CaPdCuGa (R3m)
functional: DFT-PBEsol
remark: without LO-TO splitting
highest zone-center phonon: 229 cm-1

Zr4CO (P2/m), neutral C interstitial, 24-atom cell
functional: DFT-r2SCAN
largest shift of a host atom: 0.148 Å

Fe₃Pt₄Ni₅ (P-4m2)
functional: DFT-r2SCAN
density of states within about 0.4 eV of the Fermi level: 0.642 states/eV per atom
spin polarisation near the Fermi level: -58.30 %
largest spin moment on one atom: 3.421 μB

Rb₂NiBr₄Cl₂(101) (I4/mmm), t_film = 17.3 Å
functional: DFT-HSE06
theoretical band gap: 0.9 eV